First-principles data

According to r2SCAN-D4//ωB97X-D3(BJ), the gas-phase dissociation HfF(NMe2)2 → Hf(NMe2)2 + F (remark: not checked against measurements) has a bond dissociation energy at 0 K of 7.13 eV.
At the LDA on r2SCAN+rVV10 geometries level, a freestanding anatase (I41/amd) TiO<sub>2</sub> (101) slab with 4 cation layers (2×1 supercell, 2 H<sub>2</sub>O adsorbed on each surface per 39 Å² cell) (remark: not checked against measurements; these methods wrongly put other TiO2 phases below rutile) shows an energy relative to the bulk rutile (P42/mnm) phase and free H2O at 0 K of -74.7 meV per cation and an energy of the crystal that it was cut from relative to the bulk rutile (P42/mnm) phase of -35.8 meV per cation.
At the scalar-relativistic r2SCAN level, a two-atom system of uncharged Sn and La in free space (lowest state identified, spin-unrestricted SCF) shows a net number of unpaired spins (1.6 Å apart) of 1, a net number of unpaired spins (1.8 Å apart) of 1, a net number of unpaired spins (2 Å apart) of 1, a net number of unpaired spins (2.2 Å apart) of 1, a net number of unpaired spins (2.4 Å apart) of 1 and a net number of unpaired spins (2.6 Å apart) of 1.
According to DD-RSH-CAM, Au on Mg's site in MgO (Fm-3m) (remark: a further charge may be stable; a charge may not be stable; this method missed its lab check) has a lowest stable charge of -3 e.
According to r2SCAN molecular dynamics, one impact of a neutral 30 eV Ar atom on graphite(0001) (incident along the normal, on a line that passes 0.70 Å from C at the top and 0.72 Å from C at the top, slab at 0 K, depths below the host's highest atom, negative above it) (remark: one trajectory, not a mean) has a kinetic energy of the projectile (at 1.1 fs) of 30.02 eV, a kinetic energy of the projectile (at 6.5 fs) of 29.67 eV, a kinetic energy of the projectile (at 12 fs) of 26.90 eV, a kinetic energy of the projectile (at 18.1 fs) of 16.15 eV, a kinetic energy of the projectile (at 21.2 fs) of 9.65 eV and a kinetic energy of the projectile (at 38.4 fs) of 0.03 eV.
According to transition-state theory on rev-vdW-DF2//r2SCAN+rVV10, H2O adsorbed on a full inhibitor layer of acetic acid (bound by AcOH + OH* → C2H3O2* + H2O; 3.4 per nm²) on a-SiO<sub>2</sub> (4.1 OH/nm²) (in-plane cell area 1.45 nm², pressure of the gas 10 Pa) (remark: r2SCAN+rVV10 missed its lab check on layers' densities and losses; one patch of a glass that a learned potential made; the slab has a lower form) has a log10 of the equilibrium fractional coverage by the intact molecule, ignoring reactions (250 °C) of -7.0.
According to r2SCAN+rVV10, a free-standing (-101) film of 8 cation layers cut from monoclinic (P21/c) HfO2 (with 2 × (O replaced by 2 F) on each face per 35 Å² cell) (remark: not checked against measurements) has an effective coordination number in cation layer 1 (counted from the surface, mean of both faces) of 5.8, an effective coordination number in cation layer 2 (counted from the surface, mean of both faces) of 6.7, an effective coordination number in cation layer 3 (counted from the surface, mean of both faces) of 6.7 and an effective coordination number in cation layer 4 (counted from the surface, mean of both faces) of 6.7.
According to harmonic transition-state theory on r2SCAN+rVV10//rev-vdW-DF2, the reaction H<sub>2</sub>O* + I* → HI* + OH* on Si-terminated tetragonal WSi<sub>2</sub>(112) (remark: the same calculation in rev-vdW-DF2 missed its lab check on barriers; a lower minimum lies just before the saddle) has a log10 of the forward rate constant in s⁻¹ (200 °C, per site at unit coverages) of 9.6, a log10 of the forward rate constant in s⁻¹ (300 °C, per site at unit coverages) of 10.1 and a log10 of the forward rate constant in s⁻¹ (400 °C, per site at unit coverages) of 10.4.
At the PBEsol (partly with r2SCAN force constants) + T-matrix and Boltzmann transport level, a substitutional phosphorus impurity at the boron site (P<sub>B</sub>) in c-BN (charge state +1, 1 unpaired electron, free-carrier scattering neglected) (remark: the same calculation in r2SCAN missed its lab check on dopants that give free carriers; the defect's scattering is probably a little low; leaves out scattering by the defect's spin or reorientation) shows a threshold defect concentration (lowering the lattice thermal conductivity at 300 K by 10%) of 6.9e+18 cm⁻³ and a threshold defect concentration (lowering the lattice thermal conductivity at 300 K by 50%) of 1.2e+20 cm⁻³.
According to LC-ωPBE-D3(BJ)/SMD//B3LYP-D4 with no outer waters, the aqueous conversion of [Ru(C2H4N4)(H2O)5]³⁺ (octahedral, doublet, ligand bound by 1 ring N, protonated at ring N) to [Ru(C2H5N4)(OH)(H2O)4]³⁺ (octahedral, doublet, ligand bound by 1 ring N, protonated at ring N ×2) (balanced by liquid water; ligand, in any protonation state: 3-amino-1,2,4-triazole) (remark: not checked against measurements) has a standard Gibbs energy change at 25 °C of -1.1 kJ/mol.
At the r2SCAN + Boltzmann transport with a constant mean free path level, K<sub>3</sub>Au<sub>5</sub>In (Imma) (structure optimized with r2SCAN, axes chosen so that b > c > a) (remark: not checked against measurements) shows a transverse orbital magnetoresistance Δρ/ρ (averaged over three axes, with field times mean free path at 100 T nm) of 4.6 %, a transverse orbital magnetoresistance Δρ/ρ (averaged over three axes, with field times mean free path at 1000 T nm) of 88 %, a longitudinal orbital magnetoresistance Δρ/ρ (averaged over three axes, with field times mean free path at 100 T nm) of 2.8 % and a longitudinal orbital magnetoresistance Δρ/ρ (averaged over three axes, with field times mean free path at 1000 T nm) of 34 %.
At the DFT (LDA) level, wurtzite GaN with Sc on 50% of the cation sites ((0001) film at +3% biaxial strain, one quasi-random Ga24Sc24N48 cell, single domain) (remark: the same calculation in r2SCAN+rVV10 missed its lab check) shows a piezoelectric constant d33,f of a clamped film (along its normal) of 36.82 pm/V.
According to PBEsol ΔSCF on r2SCAN geometries, the arsenic–carbon complex (As<sub>Si</sub>–C<sub>i</sub>) in Si (charge +1, atom: Si with 1 C at 1.78 Å, 2 Si at 2.32 to 2.45 Å and 1 As at 2.40 Å, 1.8 Å from the defect) (remark: such values missed their lab check; one k-point can split like atoms by about 0.3 eV; the frozen core may make Si's shifts 10 to 20% too large) has a core-level Si 2p binding-energy shift (relative to the perfect crystal) of 0.81 eV.
According to RPBE//r2SCAN+rVV10, the etch step (*Ge)(*GeH)(*Si)SiF + HF(g) → (*Ge)(*Si)SiF2 + *GeH2 (HF breaking the Si-Ge dimer bond) on Si<sub>0.5</sub>Ge<sub>0.5</sub>(100)-2×1 capped with one H per dimer atom (site with one Si atom initially bonded to one F (1.61 Å), one Si (2.36 Å) and two Ge (2.39, 2.45 Å), 1.22 nm² surface cell) (remark: r2SCAN+rVV10 missed its lab check on barriers; one random arrangement of the alloy) has an activation barrier (from the adsorbed state) of 1.37 eV, a transition-state energy (relative to the separated reactants) of 1.31 eV and a reverse barrier of 2.24 eV.
According to r2SCAN+rVV10, a 5-monolayer-thick MoS<sub>2</sub> film stacked AbA/BcB/AbA/BaB/AcA from bottom to top (registry given bottom first, anions in caps) (remark: not checked against measurements) has an interlayer binding energy (per interface) of 22.18 meV/Å², an electrostatic potential step (vacuum above minus below) of -54.8 mV and an out-of-plane 2D polarization (positive upward) of -0.485 pC/m.
At the r2SCAN-D4/SMD//B3LYP-D4 with no outer waters and a literature proton hydration energy level, the dissociation of aqueous [ZrCl(OH)<sub>3</sub>(H<sub>2</sub>O)<sub>2</sub>] into H⁺ and [ZrCl(OH)<sub>4</sub>(H<sub>2</sub>O)]⁻ (remark: the same calculation in ωB97M-V/SMD missed its lab check; the method's mean absolute error on like measurements is 4.0 log units) shows a pKa at 25 °C of 7.9.
At the RPBE//rev-vdW-DF2 level, RuH<sub>2</sub>(PF<sub>3</sub>)<sub>4</sub> adsorbed on the Al-terminated RuAl(100) surface (remark: the same calculation in rev-vdW-DF2 missed its lab check; some starts fell apart, so it may be short-lived) shows an adsorption energy (negative if bound) of 0.33 eV and a formation energy (against Ru(s), HF(g), PH3(g) and H2(g)) of -5.39 eV.
At the r2SCAN+rVV10 + transition-state theory with a kT/h prefactor level, a regular Si-O bond near the interface of Al2O3 on Si(001) (0.0 Å into the Si from interface 1, the upper (001) face of Si against Al2O3, total charge 0, reaction: Si-O + H2 → Si-H + H-O) (remark: one path at one site in one model; not checked against measurements) shows a log10 of the zero-point-corrected forward rate per second (at 125 °C) of -17.8, a log10 of the zero-point-corrected forward rate per second (at 400 °C) of -5.0, a log10 of the zero-point-corrected reverse rate per second (at 125 °C) of 7.6 and a log10 of the zero-point-corrected reverse rate per second (at 400 °C) of 10.0.
According to r2SCAN-D4//ωB97X-D3(BJ), the gas-phase dissociation SnF2Br2 → SnFBr2 + F (remark: not checked against measurements) has a bond dissociation energy at 0 K of 4.48 eV.
At the DFT (PBEsol) level, Sc-doped polar orthorhombic Hf<sub>0.5</sub>Zr<sub>0.5</sub>O<sub>2</sub> (Pca2₁) with Sc on 6.25% of cation sites and charge-compensating vacancies on 1.56% of O sites (zero external stress, single Hf<sub>15</sub>Zr<sub>15</sub>Sc<sub>2</sub>O<sub>63</sub> SQS cell, concerted ferroelectric switching by O migration across the cation layers via Pbcm) (remark: not checked against measurements) shows a switching barrier of 150.2 meV per formula unit, an energy of the reversed state relative to the start, with the dopants left in place of 2.3 meV per formula unit and a spontaneous polarization (half the charge switched along c) of 66.6 μC/cm².
According to LAK, TiGeSb (P4/nmm) (after r2SCAN structural relaxation) has a product ρλ of resistivity and mean free path (constant mean free path, along a) of 12.7 ×10⁻¹⁶ Ω m², a product ρλ of resistivity and mean free path (constant mean free path, along c) of 48.1 ×10⁻¹⁶ Ω m² and a product ρλ of resistivity and mean free path (constant mean free path, from the conductivity's mean over directions) of 16.8 ×10⁻¹⁶ Ω m².
According to ωB97M-V//r2SCAN+rVV10, trichloro(cyclopentadienyl)hafnium adsorbed on a-Al<sub>2</sub>O<sub>3</sub> (7.2 OH/nm²) (1.11 nm² periodic slab model) (remark: not checked against measurements; includes a surface proton's move; one patch of a glass that a learned potential made; the slab has a lower form) has a molecular adsorption energy (negative if bound) of -2.04 eV.
According to transition-state theory with Eckart tunneling on PBE0-D3(BJ)//ωB97X-D3(BJ), the gas-phase reaction MoH2Cp2 + Si(OH)(OSiH3)3 → MoH(OSi(OSiH3)3)Cp2 + H2 (second reactant: a molecular model of a lone silanol; surface modeled: silica) (remark: not checked against measurements) has a log10 of the rate constant in cm³ molecule⁻¹ s⁻¹ (100 °C, high-pressure limit) of -37.7, a log10 of the rate constant in cm³ molecule⁻¹ s⁻¹ (200 °C, high-pressure limit) of -33.2, a log10 of the rate constant in cm³ molecule⁻¹ s⁻¹ (300 °C, high-pressure limit) of -30.2 and a log10 of the rate constant in cm³ molecule⁻¹ s⁻¹ (400 °C, high-pressure limit) of -28.1.
At the CCSD(T)//ωB97X-D3(BJ) level, the dissociation of SiCl<sub>2</sub>(PH<sub>3</sub>) into SiCl(PH<sub>3</sub>) and Cl in the gas phase (remark: not checked against measurements) shows a bond dissociation energy at 0 K of 4.11 eV.